Computed values

Compound; Symmetry; Case; Method; me* [m0]
Bi2Sb2SeTe5; Pm, monoclinic; -; PBE; 0.12
Rb3NbO8; I-42m, tetragonal; (100) in-plane biaxial strain of -1.5%, no out-of-plane cell relaxation; revTPSS; 2.21